crystal	space group	system	theory	remark	result
nickel monosilicide (NiSi)	No. 62	manganese substitutional on silicon, chemical potentials bounded by the elemental phases or spontaneous vacancy formation, competing compounds not considered	RPBE on r2SCAN geometries	not checked against measurements	solution energy (Ni-rich, Mn from bulk Mn) 0.14 eV; solution energy (Si-rich, Mn from bulk Mn) 1.06 eV
TiAlN2	I41/amd	W on Al's site, an ordered alloy	PBEsol on r2SCAN geometries	not checked against measurements	solution energy (against bulk W and bulk Al) 1.29 eV
niobium nitride (NbN)	No. 187	molybdenum substitutional on niobium, chemical potentials bounded by the elemental phases or spontaneous vacancy formation, competing compounds not considered	optB86b-vdW on r2SCAN geometries	not checked against measurements	solution energy (Nb-rich, Mo from bulk Mo) 1.25 eV; solution energy (N-rich, Mo from bulk Mo) -1.42 eV
Nb₄N₃	No. 139	cobalt substitutional on niobium, lowest-energy inequivalent site, rich limits bounded by the elemental phases or spontaneous vacancy formation, competing compounds not considered	optB86b-vdW on r2SCAN geometries	not checked against measurements	solution energy (Nb-rich, Co from bulk Co) 2.61 eV; solution energy (N-rich, Co from bulk Co) 0.60 eV
Zr	P63/mmc	Ni on Zr's site	r²SCAN	not checked against measurements	solution energy (against bulk Ni) 0.75 eV
TiN	Fm-3m	Pd on Ti's site, rich limits set by the pure elements or spontaneous vacancies, ignoring other compounds	r²SCAN	not checked against measurements	solution energy (Ti-rich, Pd from bulk Pd) 5.29 eV; solution energy (N-rich, Pd from bulk Pd) 3.07 eV
porous OSG low-k dielectric (SiCOH) with Si:CH3 = 3:2 (represented by Si₂₇C₁₈O₄₅H₅₄)	-	one HCl molecule, at the minimum-energy site of one simulation cell, centre 3.08 Å from the closest atom of the guest-free glass, closest contact H···O = 1.89 Å	PBE0-D3(BJ) on r2SCAN+rVV10 geometries	not checked against measurements; the glass is a bond-switching model	solution energy (from the free gas, negative if bound) -0.43 eV
Ca_i in a-C:H with 36 at.% H	-	in the 0 charge state, mean over the most stable site of each cell	HSE06 on r2SCAN geometries	not checked against measurements; the glass is a bond-switching model; the glass settled further in some cells; charge or spin leaves the guest in some cells; an electronic state is unsure	solution energy (against a free Ca atom) -0.77 eV
Mo interstitial in a-MoN	-	initially placed in the largest voids and relaxed, averaged over sites	RPBE on r2SCAN geometries	not checked against measurements; a learned potential made the glass	solution energy (against bulk Mo) 0.70 eV
amorphous SiOCN with 11% H (modelled as Si40O40N18C10H14)	-	one N2 molecule, at one cell's lowest site, centred 2.78 Å from the nearest atom of the undisturbed glass, closest contact N to H 2.70 Å	rev-vdW-DF2 on r2SCAN+rVV10 geometries	not checked against measurements; the glass is a bond-switching model; for the intact gas, which may also react with the glass	solution energy (from the free gas, negative if bound) -0.25 eV
bridged organosilica glass (SiCOH) with 25% CH₂ and 75% O bridges (simulated as Si₃₂C₁₆O₄₈H₃₂)	-	one CH4 molecule, lowest-energy site in one cell, centered 2.9 Å from the nearest atom of the pristine glass, shortest H–H contact 2.57 Å	PBE0-D3(BJ) on r2SCAN+rVV10 geometries	not checked against measurements; the glass is a bond-switching model	solution energy (from the free gas, negative if bound) -0.35 eV
BSG oxide with a 4:15 B-to-Si atomic ratio (simulation cell Si₃₀B₈O₇₂)	-	one H2 molecule, at the minimum-energy site of one simulation cell, centre 2.95 Å from the closest atom of the guest-free glass, closest contact H···O = 2.78 Å	PBE0-D3(BJ) on r2SCAN+rVV10 geometries	not checked against measurements; the glass is a bond-switching model	solution energy (from the free gas, negative if bound) -0.15 eV
titanium aluminide (TiAl)	No. 123	one H atom captured by the Al monovacancy, H coordination: 4 Ti, incl. E_f(V_Al) vs. elemental Al, H source: H₂ gas	RPBE on rescaled r2SCAN geometries	not checked against measurements; run without spin, though r2SCAN would give the crystal moments	solution energy (without zero-point energy) 2.17 eV; solution energy (with zero-point energy from r2SCAN) 2.21 eV
molybdenum (Mo)	No. 229	substitutional tungsten impurity	r²SCAN	not checked against measurements	solution energy (against bulk W) 0.00 eV
Al3Sc	Pm-3m	Na on Al's site	optB86b-vdW on r2SCAN geometries	not checked against measurements	solution energy (against bulk Na and bulk Al) 1.64 eV
molybdenum mononitride (MoN)	No. 62	silver substitutional on molybdenum	RPBE on r2SCAN geometries	not checked against measurements; the perfect host can distort, which makes this less sure	solution energy (against bulk Ag and bulk Mo) 3.54 eV